First-principles data

- monoclinic Al1 Cs3 O3 (No. 14), (110) face, terminated by Cs over Cs, O (out of CsO), CsO, Cs, AlO, O, AlO, Cs, O (out of CsO) and CsO, from the bulk band edges: DFT-HSE06 ionization potential 3.26 eV
- Au3SnP7 (P21/m), O on P's site, site 4f at 0.28 0.09 0.2: DFT-HSE06 (remark: further charges may be stable) transition level above valence band (+1/-1) 0.36 eV, transition level below conduction band (+1/-1) 0.11 eV
- orthorhombic carbon (C) (No. 71): r2SCAN+rVV10 layer thickness between outermost nuclei 6.86 Å, layer strain when freed -0.3 %, layer spacing in the crystal 7.50 Å, shortest contact between layers 3.18 Å
- chalcopyrite CuBSe2 (I-42d), B on Se's site, in the growth that favours it most: r2SCAN with HSE06 band edges (remark: further charges may be stable) formation energy with Fermi level at valence band top (charge +1) 2.83 eV, formation energy with Fermi level at valence band top (charge 0) 3.09 eV, formation energy with Fermi level at valence band top (charge -1) 3.18 eV, formation energy with Fermi level at valence band top (charge -2) 4.86 eV, formation energy with Fermi level at valence band top (charge -3) 6.64 eV
- D022-TiGa<sub>3</sub> (No. 139), (112) face, terminated by TiGa<sub>3</sub> over TiGa<sub>3</sub>: DFT-r2SCAN tensile surface stress averaged over directions 2.0 N/m
- orthorhombic Ca1 Pd1 Sn1 (No. 62), (001) face, terminated by Ca over Pd: DFT-r2SCAN work function 3.03 eV
- CaGeO3 perovskite (Pnma), Al on Ge's site, in the growth that favours it most: r2SCAN with HSE06 band edges formation energy with Fermi level at valence band top (charge +1) 1.66 eV, formation energy with Fermi level at valence band top (charge 0) 1.78 eV, formation energy with Fermi level at valence band top (charge -1) 2.65 eV
- indium beta-alumina (InAl<sub>11</sub>O<sub>17</sub>), (10-10) face, terminated by In (out of InAl<sub>6</sub>O<sub>3</sub>) over half a layer of O, Al<sub>6</sub>O<sub>3</sub> (out of InAl<sub>6</sub>O<sub>3</sub>) and 2 O, from the bulk band edges: DFT-HSE06 ionization potential 5.94 eV